{"formula": "gamma-Sn3N4", "case": "at 6 gigapascals", "observed": "Sn3N4 (γ, spinel, Fd-3m) at ambient pressure: band gap = 1.6 eV (direct, approximate)", "xc": "HSE06@PBE", "computed bandgap energy [eV]": 1.86}
{"formula": "LaBiAl2O6", "sg": "P4/mmm, No. 123", "xc": "HSE06@PBE", "computed bandgap energy [eV]": 4.34}